{"compound": "Ir2Rh", "space_group": "Immm", "method": "r²SCAN", "EFG tensor eigenvalue Vzz for Ir [×10²¹ V/m²]": -2.16, "electric field gradient asymmetry η at the iridium nucleus": 0.13, "magnitude of the Ir quadrupole coupling constant [MHz]": 42.6, "position of the highest-frequency peak in the iridium NQR spectrum [MHz]": 21.4}
{"compound": "AuRb6Br3Cl2", "space_group": "C2/m", "method": "r2SCAN+rVV10", "EFG tensor eigenvalue Vzz for Au [×10²¹ V/m²]": 1.30, "electric field gradient asymmetry η at the gold nucleus": 0.50, "magnitude of the Au quadrupole coupling constant [MHz]": 17.2, "position of the highest-frequency peak in the gold NQR spectrum [MHz]": 8.96}